At the DFT (PBEsol) level, the (100) surface of InGa2Al2P5 (I-4m2) (5.9 Å film) shows an ionization potential of 5.3 eV.
According to r2SCAN+D3(BJ)-ATM, a (010) slab of BeZn2S3 (beryllium zinc sulfide) (Imm2) (slab thickness = 5.5 Å) has an ionization potential of 6.1 eV.
According to r2SCAN+D3(BJ)-ATM, a (100) slab of KTlSe2 (potassium thallium selenide) (I4/mcm) (slab thickness = 12.0 Å) has an ionization potential of 5.9 eV.
According to DFT (r2SCAN), a sheet of VTe2H (R3m) (1 layer) has an ionization potential of 5.1 eV.